First-principles data

compound, system, method, remark, result
amorphous InGaZnO4, "O atom (neighbours Ga at 1.95 Å (which has 5 O), Zn at 2.01 Å (5 O), Zn at 2.06 Å (3 O), Zn at 2.07 Å (4 O), In at 2.42 Å (6 O); 2.46 Å from the defect) at an O vacancy holding two H (charge +1; as two H on metals; the missing O was bonded to 1 Ga and 3 Zn; nearest metals Zn at 1.8 Å, Zn at 1.9 Å, Zn at 2.6 Å, Ga at 3.1 Å and In at 3.4 Å)", LAK on r2SCAN geometries, a learned potential made the glass; the structure isn't a minimum in HSE06; this form is never the stable one in HSE06, s-projected atomic spin population (PAW sphere) 0.004 electrons; α minus β p-electron population in the atom's PAW sphere 0.110 electrons
amorphous In-Ga-Zn-O (In:Ga:Zn = 5:1:6), "Zn atom (neighbours O at 1.92, 1.98 and 1.99 Å; H at 1.71 Å; nearest metal Zn at 3.01 Å; 1.71 Å from the defect) at an O vacancy holding two H (charge +1; as two H on metals; the missing O was bonded to 4 Zn; nearest metals Zn at 1.8 Å, Zn at 1.9 Å, Zn at 1.9 Å, Zn at 2.1 Å and Ga at 3.5 Å)", HSE06 on r2SCAN geometries, a learned potential made the glass; the structure isn't a minimum in HSE06; this form is never the stable one in HSE06, s-projected atomic spin population (PAW sphere) 0.004 electrons; α minus β p-electron population in the atom's PAW sphere 0.014 electrons; d-projected spin population within the atomic PAW sphere 0.017 electrons
Ga2O3 with an amorphous structure, "O atom (neighbours Ga at 1.83 Å (which has 4 O), Ga at 1.92 Å (3 O), Ga at 2.04 Å (5 O), Ga at 2.29 Å (6 O); 2.67 Å from the defect) at an O vacancy (charge +1; the missing O was bonded to 3 Ga; nearest metals Ga at 1.9 Å, Ga at 2.4 Å, Ga at 3.0 Å, Ga at 3.2 Å and Ga at 3.7 Å)", LAK on r2SCAN geometries, a learned potential made the glass; this form is never the stable one in HSE06, s-projected atomic spin population (PAW sphere) 0.008 electrons; α minus β p-electron population in the atom's PAW sphere 0.068 electrons
"gallium zinc oxide (amorphous, 1 Ga per 1 Zn)", "Zn atom (neighbours O at 1.91, 1.91 and 1.93 Å; nearest metal Zn at 2.91 Å; 2.23 Å from the defect) at an O vacancy (charge +1; the missing O was bonded to 2 Ga and 1 Zn; nearest metals Ga at 1.8 Å, Zn at 2.2 Å, Ga at 2.9 Å, Zn at 2.9 Å and Ga at 3.2 Å)", HSE06 on r2SCAN geometries, a learned potential made the glass; this form is never the stable one in HSE06, s-projected atomic spin population (PAW sphere) 0.008 electrons; α minus β p-electron population in the atom's PAW sphere 0.013 electrons; d-projected spin population within the atomic PAW sphere 0.009 electrons